Calculated properties

Calculations on Hf3Mn2In [Cmmm, No. 65] with MACE-MPA-0 (machine-learned potential) yield a formation energy of -0.09 eV per atom.
Calculations on Be5MgS4Te2 [P3m1, No. 156] with GGA-PBEsol yield a formation energy of -0.79 eV per atom.
Calculations on LaHTeSe [Pm, No. 6] with DFT-LDA yield a formation energy of -1.06 eV per atom.
Calculations on LuScZnIn [I4/mmm, No. 139] with PET-OMAD-S (machine-learned potential) yield a formation energy of -0.42 eV per atom.